monoclinic Ag2CuAsS4 in C2 was studied in HSE, where its calculated smallest direct gap equals 1.48 eV, its calculated E_g^SOC equals 1.47 eV, its density ρ equals 4.72 g/cm³ and its decomposition energy ΔE_d (compound minus competing phases) equals 10 meV per atom.
orthorhombic CoFe2Se2S in Pmmn was studied in r²SCAN, where its enthalpy of formation equals -0.42 eV/atom.
monoclinic LaAgTe2 in P2_1/c was studied in HSE, where its volume equals 30.3 Å³ per atom.
orthorhombic Cs2Te2S in Pnma was studied in r²SCAN, where its pressure coefficient of the mean refractive index equals 214.09 10⁻³ per GPa, its largest longitudinal-mode acousto-optic figure of merit equals 5756.19 10⁻¹⁵ s³/kg and its Brillouin figure (n⁷p²/ρv)_max equals 4134.8 10⁻⁹ m² s/kg.
orthorhombic B6TeO12 in Pnnm (temperature: 300) was studied in r²SCAN, where its c-axis κ_lat at 300 K from first-principles Boltzmann transport (r²SCAN) equals 33.20 W/(m·K).
Within r²SCAN, the (001) facet of tetragonal Ti4TaN4 in I4/m is found to have an E_vac − E_F of 2.93 eV.
Within HSE, trigonal Zn4SiO6 in P3 is found to have a calculated band gap of 3.89 eV.
The (113) facet of orthorhombic CsAu4 in Fmmm was studied in r2SCAN+rVV10 (remark: perhaps lowered by a distortion), where its surface energy per unit area equals 0.52 J/m2.